Within RPBE + defect scattering theory, interstitial N next to a vacancy of Al in Al2Ti (Cmmm) (vacancy on the 4j Al site, with the a axis shorter than b) (remark: not checked against measurements) is found to have a residual resistivity in the dilute limit (averaged over directions) of 34.4 μΩ cm per at.%. Within HSE, an O vacancy with 2 N in place of 2 O beside it near the interface of amorphous Al2O3 on bixbyite In2O3(001) (in bixbyite In2O3, 0.0 Å from interface 1) (remark: one site in one model; shallow levels aren't counted; involves a charge at which two N have bonded as N2 or its anion; includes a wider rearrangement of the stack; a charge that is stable in HSE06 wasn't tried in r2SCAN) is found to have a stable charge with the Fermi level at the VBM of bixbyite In2O3 of 6 e and a stable charge with the Fermi level at the CBM of bixbyite In2O3 of 4 e.